Compound & Space group & Case & Functional & Remark & Result \\
\hline
β-Si3N4(0001) with 6.0 F and 6.0 NH per nm² & - & F atom (bonded to N of the surface) of reacted F2 (split into F (on N) and F (on Si)), coverage = 0.67/nm2 & r²SCAN ΔSCF on r²SCAN+rVV10 geometries & not checked against measurements; other products may be lower & initial-state part of the F 1s XPS chemical shift relative to fluorine bonded to one neighboring fluorine in F₂ vapor -1.94 eV \\
transition state of the gas-phase ligand metathesis of BCl₃ with AlH(CH₃)₂ yielding BHCl₂ and Al(CH₃)₂Cl & - & singlet pathway, elementary step 2 of 2 & ωB97X-D3(BJ) & - & Al–Cl separation for the bond created by the reaction 2.15 Å; Mayer bond order of the new Al–Cl bond made by the reaction 0.95 \\
reaction of aqueous [BiF₂(H₂O)₅]⁺ with F⁻ yielding dissolved [BiF₃(H₂O)₂] plus 3 H₂O & - & - & LC-ωPBE-D3(BJ)/SMD//B3LYP-D4 with no outer waters & the same calculation in ωB97M-V/SMD missed its lab check; the method's mean absolute error on like measurements is 8.8 log units & log10 K_assoc at T = 25 °C 20.6 \\
one additional O atom incorporated in an amorphous Ti₃₅Al₁₅N₅₀ matrix & - & in one cell, at the most stable site, with nearby atoms Al 1.81, Ti 1.96, Ti 2.22, Ti 2.31 Å away & r2SCAN & a learned potential made the glass & q_Bader(O) -1.44 e; approximate partial molar volume of oxygen (per atom) 4.8 Å3; change in the cell's magnetic moment on adding O -1.63 μB; maximum host-atom displacement (Ti atom) 0.31 Å \\
Ta3N5 & Cmcm & interstitial As & DD-RSH-CAM & a lower state may be missing; a charge may not be stable; this method missed its lab check & (+/-) charge transition level above the VBM 2.20 eV; (+/-) charge transition level below the CBM 0.10 eV \\
an isolated pair of neutral C and K atoms & - & lowest electronic state found & scalar-relativistic r²SCAN & - & HOMO energy at 0.8 Å -3.79 eV; HOMO energy at 0.9 Å -3.83 eV; HOMO energy at 1 Å -3.88 eV; HOMO energy at 1.1 Å -3.85 eV; HOMO energy at 1.2 Å -3.71 eV; HOMO energy at 1.3 Å -3.51 eV \\
gaseous LaF & - & name: lanthanum monofluoride & B2GP-PLYP-D3(BJ)//ωB97X-D3(BJ) & this method's mean absolute error is over its lab check's limit & adiabatic IE 5.61 eV \\
Pca2_1 Hf₀.₅Zr₀.₅O₂ (001) slab in vacuum (8 cation layers) & - & polar axis [001], Hf planes alternating with Zr planes, 1×2 cell, 1 × (O²⁻ adsorbed on the + face, O²⁻ removed from the − face) per 53 Å² cell & PBEsol on r²SCAN+rVV10 geometries & not checked against measurements; rough, as the bare film leaves this phase & reaction energy per pair of charges placed on the surfaces, relative to the clean slab (negative if favourable) 1.522 eV \\